DFT results

MACE-MPA-0 (machine-learned potential) predicts that Zn$_2$Pt$_2$LaSr (No. 164) (remark: without LO-TO splitting) has a maximum zone-center phonon frequency (no LO-TO splitting) of 173 cm⁻¹.